Simulation summary

[HSE06 (relaxed in HSE06)] Cl on O's site in amorphous In-Ga oxide (In:Ga = 1:2), at an O site originally bonded to Ga at 1.82 Å, In at 2.10 Å, In at 2.21 Å, Fermi level at the conduction band minimum, against ½Cl2 and ½O2 (remark: a learned potential made the glass; not checked against measurements; one site in one model; includes a lasting rearrangement of the glass): formation energy (charge -1) = 2.51 eV
[ωB97M-V without VV10//ωB97X-D3(BJ)] gaseous ZrCl3(NMe2), name: trichloro(dimethylamido)zirconium (remark: not checked against measurements): mean static electronic polarizability = 17.6 Å³
[optB88-vdW//rev-vdW-DF2] HCl on Cl/Ir(111) at an Cl precoverage of 6.8 atoms/nm², 1.03 nm² cell (remark: the same calculation in rev-vdW-DF2 missed its lab check on clean surfaces; an adsorbed state may be short-lived): adsorption energy (negative if bound) = -0.34 eV
[r²SCAN] crystalline Si3Ge (P-4m2) with 1.9×10²⁰ cm⁻³ of Sn impurities at 1.56% Ge-site occupancy, ordered alloy, periodic array of neutral dopants, at the undoped r2SCAN lattice (remark: not checked against measurements): mean linear lattice strain if the cell were freed = 0.062 %, lattice strain along c if the cell were freed = 0.065 %, lattice strain perpendicular to c if the cell were freed = 0.061 %, linear lattice strain per dopant density = 3.30 Å³, calculated change in the band gap from the dopants' lattice strain alone = 0.004 eV
[harmonic transition-state theory on optB88-vdW//rev-vdW-DF2] reaction iPr-amd* → CH3CH(CH3)NCCH3* + CH3CH(CH3)N* on Ni/Si-terminated NiSi(111), iPr-amd: N,N'-diisopropylacetamidinate (remark: the same calculation in rev-vdW-DF2 missed its lab check on barriers): log10 of the forward rate constant in s⁻¹ (200 °C) = 8.2, log10 of the forward rate constant in s⁻¹ (300 °C) = 9.0, log10 of the forward rate constant in s⁻¹ (400 °C) = 9.7, log10 of the backward rate constant in s⁻¹ (300 °C, per site at unit coverages) = 1.6
[HSE06-D3(BJ)//r2SCAN+rVV10] MgCl2(10-14) facet, reaction Mg* + en(g) → Mg(en)* (en = ethylenediamine) at a top Mg atom (originally bonded to 5 Cl), 1.56 nm² cell (remark: not checked against measurements): reaction energy of the ligand's uptake = -1.91 eV
[r2SCAN+rVV10] Ti interstitial within a freestanding 2H-MoSe2 monolayer: most stable charge with Fermi level in mid gap = 0.00 e
[harmonic transition-state theory on RPBE//rev-vdW-DF2] loss of one F atom from adsorbed SiCl2F2 to the surface, forming SiCl2F* and F*, on Si-terminated NiSi2(111) (remark: DFT didn't follow the whole path; the reactant is unbound in this method, so this means little): log10 of the forward rate constant in s⁻¹ (200 °C) = -0.7, log10 of the forward rate constant in s⁻¹ (300 °C) = 1.5, log10 of the forward rate constant in s⁻¹ (400 °C) = 3.1
[ωB97M-V/SMD//B3LYP-D4] fourth transition state in the aqueous cleavage of the Si-N bond of Si(NH2)3-NH2 (a cluster model of silicon nitride) by water (helped by H2PO4⁻), 3 further explicit waters, etchant at 1 mol/L, associative path; at this point: H transfer: Si-N Wiberg bond order (bond to the leaving group) = 0.69, intrinsic atomic orbital charge on the central Si = 1.70 e, intrinsic atomic orbital charge on the leaving N = -1.06 e
[r²SCAN] non-crystalline In–Ga–Zn oxide with [In]:[Ga]:[Zn] = 4:2:3, Zn atom (neighbours O at 1.90, 1.90 and 2.07 Å; nearest metal In at 2.89 Å; 2.14 Å from the defect) at an O vacancy (charge +1; the missing O was bonded to 1 In, 1 Ga and 1 Zn; nearest metals In at 1.5 Å, Zn at 2.1 Å, Zn at 2.8 Å, Ga at 3.2 Å and Ga at 3.4 Å) (remark: a learned potential made the glass; this form is never the stable one in HSE06): net s spin on the atom (in its PAW sphere) = 0.012 electrons, net p spin on the atom (in its PAW sphere) = 0.019 electrons, net d spin on the atom (in its PAW sphere) = 0.011 electrons
[r2SCAN-D4//ωB97X-D3(BJ)] the gas-phase ligand exchange IrCp(CO)2 + AlH3 → IrH(CO)2 + AlH2Cp (remark: not checked against measurements): reaction enthalpy at 298 K = 102.3 kJ/mol
[PBEsol on HSE06 geometries] m-hafnia, substitutional C impurity at the O site adjacent to a substitutional N impurity at the O site, charge +2, spin 1/2, on the O site with 3 Hf at a mean 2.08 Å and the O site with 3 Hf at a mean 2.08 Å, about C1 symmetry: net spin on all the C atoms = 0.38 electrons, net spin on all the Hf atoms = 0.25 electrons, net spin on all the N atoms = 0.20 electrons, net spin on all the O atoms = 0.17 electrons
[a collision-limit estimate on CCSD(T)//PBE0-D3(BJ)] gas-phase reaction Ba(NMe2)2 → Ba(NMe2) + NMe2 (remark: not checked against measurements): log10 of an upper bound on the high-pressure rate constant in s⁻¹ (200 °C) = -9.2, log10 of an upper bound on the high-pressure rate constant in s⁻¹ (300 °C) = -4.2, log10 of an upper bound on the high-pressure rate constant in s⁻¹ (400 °C) = -0.8
[B3LYP-D4/C-PCM] the second transition state in the aqueous cleavage of the Si-C bond of SiF3-CH2SiH3 (a cluster model of SiC or SiCO) by F⁻, 3 further explicit waters, etchant at 1 mol/L, associative path; at this point: Si-O forms: Si-C distance (bond to the leaving group) = 1.872 Å, magnitude of the imaginary frequency = 46 cm-1, Si-O distance (forming bond) = 2.681 Å, angle between the forming bond and the bond to the leaving group = 179 degrees
[r2SCAN+rVV10] layered hexagonal (held flat) Al0.83Sc0.17N with La on 16.7% of the cation sites, stress-free, one quasi-random Al32Sc8La8N48 cell: mean Bader charge of Al = 2.49 e, mean Bader charge of La = 1.79 e, mean Bader charge of Sc = 1.88 e, mean Bader charge of N = -2.27 e
[r2SCAN+rVV10] TiN(111) surface with a full O monolayer at bulk-continuation N sites, one in three O present as O-H, reaction OH* + H2 → H* + H2O, 0.93 nm² cell: H-O distance at the transition state (a bond that the reaction forms) = 1.04 Å, Ti-H distance at the transition state (a bond that the reaction forms) = 1.76 Å, H-H distance at the transition state (a bond that the reaction breaks) = 1.14 Å, Ti-O distance at the transition state (a bond that the reaction breaks, shortest of 3) = 2.15 Å, Ti-O distance at the transition state (a bond that the reaction breaks, longest of 3) = 3.21 Å, lower bound on the transition state's imaginary frequency = 412 cm-1